With PET-OMAD-S+D3(BJ) (machine-learned potential), we obtain for ordered Cd0.8Hg0.2Te in I-4 a volume of 33.0 Å³ per atom.
Calculations on Co2NiAl6 in P-3m1 (on the lattice of Co2NiSi6) with DFT-PBEsol yield a density of states within about 0.2 eV of the Fermi level of 0.502 states/eV per atom.
With SevenNet-0+D3(BJ) (machine-learned potential), we obtain for GeLa2O7Si in Cm (remark: without LO-TO splitting) a highest zone-center phonon frequency of 939 cm⁻¹.
Calculations on ordered Ga0.25Al0.75P0.75As0.25 in Cm (+1% biaxial strain in the (001) plane) with PBEsol+D3(BJ) yield a mean electron effective mass of 0.36 electron masses.